Within LDA, Ca3Hf2SnN6 (C2/m) (remark: doubtful: it includes the strain energy of another functional's geometry) is found to have a ΔH_mix relative to CaHfN2 (R-3m) and CaSnN2 (R-3m) of 47.92 meV atom⁻¹.